AlN, Ge substituting for Al paired with a native N interstitial (Ge_{Al}–Nᵢ), charge -1, spin 1/2, about Cs symmetry, nucleus: N with 1 N at 1.47 Å, 1 Ge at 1.79 Å and 3 Al at 2.02 to 2.18 Å, part of the defect, 1.79 Å from the atom with the most spin by PBEsol on HSE06 geometries (remark: this charge is never the stable one) => ¹⁴N isotropic hyperfine coupling constant -2.91 MHz, axial part b of the ¹⁴N hyperfine interaction (A∥ = a_iso + 2b) 0.18 MHz, e²Qq/h (¹⁴N) 5.07 MHz, spin-up minus spin-down electron count in the atom's Voronoi cell -0.005 electrons
GaN, In substituting for Ga paired with Mg substituting for Ga (InGa–MgGa), charge 0, spin 1/2, about C1 symmetry, nucleus: N with 3 Ga at 1.91 Å and 1 Mg at 2.05 Å, with the most spin by DD-PBE0 on HSE06 geometries (remark: may not be the lowest state of this charge; the cell is far too small for this state; sensitive to the k-mesh) => ¹⁴N isotropic hyperfine coupling constant 2.04 MHz, axial part b of the ¹⁴N hyperfine interaction (A∥ = a_iso + 2b) 3.72 MHz, e²Qq/h (¹⁴N) -1.42 MHz, spin-up minus spin-down electron count in the atom's Voronoi cell 0.071 electrons
h-BN [P6₃/mmc, No. 194], Al substituting for B paired with N on the B site (AlB–NB), at the measured lattice, charge -1, spin 1/2, about C1 symmetry, nucleus: N with 2 B at 1.41 to 1.42 Å and 1 Al at 1.80 Å, 3.6 Å from the atom with the most spin by r2SCAN on HSE06 geometries (remark: this charge is never the stable one; a lower, rearranged state exists; in a test radical the isotropic part was over 25% off the all-electron value) => ¹⁴N isotropic hyperfine coupling constant 3.86 MHz, axial part b of the ¹⁴N hyperfine interaction (A∥ = a_iso + 2b) 0.53 MHz